According to LDA, the (10-10) face of MoSb2Y6 (space group No. 189) (7.0 Å film) has a vacuum work function of 3.24 eV.